Simulation summary

NiTaO4 (P2/c), (111) surface by r2SCAN -> specific surface energy 1.6 J/m^2
Th3Cd2C (P4132), (221) surface by r2SCAN -> specific surface energy 1.1 J/m^2
Heusler Co2FeSn (Fm-3m, No. 225), (311) slab by r2SCAN -> specific surface energy 1.9 J/m^2
Hf3TaN2 (Cmcm, No. 63), (101) slab by r2SCAN -> specific surface energy 2.2 J/m^2
Cd4Ta2O9 (P-3c1, No. 165), (0001) slab by r2SCAN -> specific surface energy 0.8 J/m^2
OsAl3 (P63/mmc, No. 194), (0001) slab by r2SCAN -> specific surface energy 1.5 J/m^2
MnCo2Ga4 (P4/mmm, No. 123), (100) slab by r2SCAN -> specific surface energy 1.5 J/m^2
SrLaNiRuO6 (Pc), (111) surface by r2SCAN -> specific surface energy 1.4 J/m^2
Ac(CN2)Cl (P21/m, No. 11), (012) slab by r2SCAN -> specific surface energy 0.6 J/m^2
BiScSe (Pnma, No. 62), (001) slab by r2SCAN -> specific surface energy 0.3 J/m^2
Ca2Pd2Bi (Fdd2, No. 43), (010) slab by r2SCAN -> specific surface energy 0.7 J/m^2
NaNi3O6 (C2/m, No. 12), (10-1) slab by r2SCAN -> specific surface energy 0.9 J/m^2